DFT results

With r²SCAN+D3(BJ), we obtain for monoclinic ordered K1.5Na0.5Te2O5 (Pm) an orientationally averaged effective hole mass (harmonic average) of 2.723 mₑ.

With DFT (r2SCAN), we obtain for monoclinic K5CuO4 (C2/m) (remark: doubtful) an orientationally averaged effective hole mass (harmonic average) of 3.595 mₑ.